DFT results

| formula | space group | functional | volume [A^3/atom] |
|---|---|---|---|
| Mo₂TaSe₆ | Cm | r2SCAN+D3(BJ) | 20.8 |